Au2MgSiTe4 (I-4) was studied in DFT-r2SCAN, where its electron effective mass equals 0.06 electron masses.
Within r2SCAN+D3(BJ)-ATM, Ba3GeO5 (P-43m) is found to have an electron effective mass of 0.42 electron masses.